Calculated properties

RhW on top of a-Al2O3
functional: DFT-r2SCAN
remark: a learned potential made the glass; this method failed a lab check: effective work function on HfO₂
effective work function: 4.459 eV

Fm-3m Rh2P(111) on Fm-3m NiSi2(111)
functional: r2SCAN+rVV10
work of separation: 3.15 J/m²
shortest distance across: 2.54 Å
contact potential: 0.01 eV

Pnma IrSi(101) on Fm-3m ScN(100)
functional: r2SCAN+rVV10
remark: this method failed a lab check: work of separation
work of separation: 2.16 J/m²

cubic FeSi (110) grown on monoclinic SrBi2O4 (100)
functional: r2SCAN+rVV10
work of separation: 0.61 J/m²
shortest distance across: 1.81 Å
interface dipole: 2.99 eV

YH2–ZnS (001) interface
functional: DFT-r2SCAN
interface energy: -1.03 J/m²

NiSi2–AlN (10-10) interface
functional: r2SCAN with HSE06 band edges
remark: this method failed its lab check
electron barrier: 2.31 eV
hole barrier: 3.30 eV

rhombohedral BaGeF6 (11-20) on a cubic AlAs (110) substrate
functional: r2SCAN+rVV10 with HSE06 band edges
valence offset (film less substrate): -5.93 eV
conduction offset (film less substrate): 0.64 eV

ScGa on InGaP2(110)
functional: DFT-r2SCAN
interface energy: -0.50 J/m²

HfSi2 on Si(111), with segregated P
functional: r2SCAN with HSE06 band edges
remark: this method failed its lab check
electron barrier: 0.41 eV
hole barrier: 0.71 eV

tetragonal SrAu2O4 (112) on a tetragonal InGaSb2 (100) [zincblende (110)] substrate
functional: r2SCAN+rVV10 with HSE06 band edges
valence offset (film less substrate): -2.33 eV
conduction offset (film less substrate): 0.68 eV

tetragonal LaOBr (001) grown on tetragonal Ca2ZnN2 (001)
functional: r2SCAN+rVV10
work of separation: 0.31 J/m²
shortest distance across: 3.29 Å
interface dipole: 0.98 eV

cubic GaAs (110) on a cubic CdS (110) substrate
functional: r2SCAN+rVV10 with HSE06 band edges
remark: this method missed its lab check
conduction offset (film less substrate): 0.59 eV